Calculated properties

Compound & Case & Functional & Remark & Monolayer thickness (from the uncoated surface's top atom to the molecules', not counting H) [Å] \\
\hline
bare Au(111) & ordered monolayer of the carboxylic acid C13H23F3O2 (R-COOH → RCOO* + ½ H2, R = 12,12,12-trifluorododecyl), 3.43 molecules per nm², 1 per cell & rev-vdW-DF2 & this kind of calculation missed its lab check; without the herringbone reconstruction & 13.8 \\